{"compound": "CaF2-type NiSi2", "system": "rhodium at the nickel position, 1 in every 8 substituted", "method": "rMS-RPBEl", "electronic DOS in a window of about ±0.4 eV centered on the Fermi energy [states/eV per atom]": 0.267}
{"compound": "iron aluminum germanide FeAlGe", "space_group": "P4_2/mmc", "system": "cobalt at the iron position, 1 in every 8 substituted", "method": "r²SCAN+rVV10", "electronic DOS in a window of about ±0.4 eV centered on the Fermi energy [states/eV per atom]": 0.592}
{"compound": "Ta4Cr7Mo", "space_group": "Cmm2", "system": "close pair", "method": "HISS", "electronic DOS in a window of about ±0.4 eV centered on the Fermi energy [states/eV per atom]": 0.518}
{"compound": "intermetallic NbAuAl", "space_group": "P-6m2", "system": "neutral antisite gold on the niobium sublattice, 36-atom supercell", "method": "DFT (r2SCAN)", "electronic DOS in a window of about ±0.4 eV centered on the Fermi energy [states/eV per atom]": 0.535}
{"compound": "intermetallic NiAu5In4", "space_group": "P-1", "system": "silver at the indium position (next to 4 Au and 2 Ni), 1 in every 12 substituted", "method": "r²SCAN+SOC", "electronic DOS in a window of about ±0.4 eV centered on the Fermi energy [states/eV per atom]": 0.371}
{"compound": "intermetallic HfZrIr4Zn2", "space_group": "I-4m2", "method": "DFT (LDA)", "electronic DOS in a window of about ±0.4 eV centered on the Fermi energy [states/eV per atom]": 0.331}
{"compound": "La4MoSeS2Te8", "space_group": "Cm", "method": "r²SCAN+D3(BJ)", "remark": "doubtful", "electronic DOS in a window of about ±0.4 eV centered on the Fermi energy [states/eV per atom]": 0.379}
{"compound": "TiCo2NiSi5", "space_group": "P3m1", "system": "neutral Si vacancy (site 5 of 5), 36-atom cell", "method": "HSE12s", "electronic DOS in a window of about ±0.4 eV centered on the Fermi energy [states/eV per atom]": 0.258}
{"compound": "intermetallic Nb3Co", "space_group": "Pm-3n", "method": "r²SCAN+rVV10", "electronic DOS in a window of about ±0.4 eV centered on the Fermi energy [states/eV per atom]": 0.930}
{"compound": "intermetallic Fe6Pt2PdNi", "space_group": "P4mm", "system": "ruthenium at the iron position (site 1 of 6), 4.17% Ru-doped", "method": "SOGGA", "electronic DOS in a window of about ±0.4 eV centered on the Fermi energy [states/eV per atom]": 0.964, "near-E_F spin polarization [%]": -36.16, "total magnetization of the cell [μ_B]": 68.77, "highest spin moment of any atom [μ_B]": 2.950}
{"compound": "B2 RhAl", "space_group": "Pm-3m", "system": "titanium at the rhodium position, 1 in every 16 substituted", "method": "hybrid DFT (HSE06)", "electronic DOS in a window of about ±0.4 eV centered on the Fermi energy [states/eV per atom]": 0.165, "near-E_F spin polarization [%]": 21.90, "total magnetization of the cell [μ_B]": 2.764, "highest spin moment of any atom [μ_B]": 1.558}
{"compound": "Ta2V3Ni", "space_group": "R-3m", "system": "neutral Ta-on-V antisite, 24-atom cell", "method": "HISS", "electronic DOS in a window of about ±0.4 eV centered on the Fermi energy [states/eV per atom]": 0.741}
{"compound": "intermetallic AgCu2", "space_group": "I4/mmm", "system": "neutral silver monovacancy, 27-atom supercell", "method": "BLYP", "electronic DOS in a window of about ±0.4 eV centered on the Fermi energy [states/eV per atom]": 0.264}
{"compound": "intermetallic AuAgIn", "space_group": "I4mm", "system": "magnesium at the indium position, 20% Mg-doped", "method": "DFT (PBEsol)", "electronic DOS in a window of about ±0.4 eV centered on the Fermi energy [states/eV per atom]": 0.291}
{"compound": "tantalum tungsten titanium carbide Ta2WTiC4", "space_group": "Cmmm", "system": "neutral carbon monovacancy (next to 2 Ta, 2 Ti and 2 W), 32-atom supercell", "method": "hybrid DFT (HSE06)", "electronic DOS in a window of about ±0.4 eV centered on the Fermi energy [states/eV per atom]": 0.256}
{"compound": "lanthanum silver fluoride La2AgF8", "space_group": "C2/m", "system": "barium at the lanthanum position, 1 in every 6 substituted", "method": "MS1", "electronic DOS in a window of about ±0.4 eV centered on the Fermi energy [states/eV per atom]": 0.215}